S8Sn3Zr (C2/m), two-dimensional crystal, 2-layer
functional: revTPSS
calculated minimum vertical band gap: 1.284 eV

Br6Cs2Pt, (110) slab, around 8 Å in thickness, indices relative to the ordered structure's axes, outermost Br exchanged for I
functional: HSE06@PBE
calculated minimum vertical band gap: 1.876 eV